Computed values

When the Sr-Mg-In-Ag compound Sr$_{2}$MgIn$_{3}$Ag$_{2}$ (#107) is calculated with DFT (PBEsol), the density of states within about 0.4 eV of the Fermi energy is 0.429 states/eV per atom and the mixing energy relative to SrMg$_{2}$Ag and SrIn$_{2}$Ag in the P4/mmm structure is -9.827 meV atom⁻¹.
We ran DFT (PBEsol) on the neutral O$_{i}$ defect in tetragonal AgO (supercell of 32 atoms, under silver-rich conditions) and found that its E$_{form}$ is 1.29 eV.
When the neutral V$_{Hg}$ defect in HgBa$_{2}$CuO$_{4}$ (mercury barium copper oxide) (#123) (32-atom cell, chemical potentials of the pure elements) is calculated with DFT (PBEsol), the E$_{form}$ is 1.50 eV.
When GeSb2Se2Te2 (R3m) is calculated with rev-vdW-DF2 (remark: doubtful), the electron effective mass m* is 0.13 m₀.